First-principles data

wurtzite Al0.67Sc0.33N(0001) capacitor with short-circuited Al(111) electrodes, 8 cation planes thick, ordered alloy with zigzag chains of the rarer cation, fcc Al strained to fit the film, abrupt single-domain model, with 1/3 N removed and 1/3 O added for each outermost cation at its top interface, polarized toward the top interface | LDA on r2SCAN+rVV10 geometries (remark: the same calculation in HSE06 missed its lab check; an electrode reconstructed; a band edge may be pinned at the Fermi level) | Schottky barrier for electrons ΦBn (P away from the contact): 0.64 eV | φBn at the interface where P points from the film into the electrode: 0.19 eV | hole barrier height for polarization directed away from the interface: 2.05 eV | hole SBH at the interface on the head side of the polarization vector: 2.50 eV
trimolybdenum silicide (Mo3Si) in Pm-3n, W(Si) | r2SCAN + defect scattering theory (remark: not checked against measurements) | residual resistivity per atomic percent in the dilute limit: 20.4 μΩ cm per at.%
Ti(CH3CH(CH2)CH3)Cl3 adsorbate on the Al-terminated Al3Ti(110) slab | optB88-vdW//rev-vdW-DF2 (remark: the same calculation in rev-vdW-DF2 missed its lab check) | formation energy (reference phases: Ti(s), CH4(g), HCl(g), H2(g)): -3.61 eV
reaction Rh(Me-amd)(CO)* → Rh(Me-amd)* + CO* on Al/Rh-terminated RhAl(110), Me-amd: N,N'-dimethylacetamidinate | rev-vdW-DF2 | length of the breaking Rh-C bond in the transition state: 2.63 Å | absolute value of the transition-state imaginary frequency, frozen slab: 121 1/cm | net Bader charge of the adsorbate at the transition state: -1.66 e | zero-point energy correction to the forward activation energy: -0.05 eV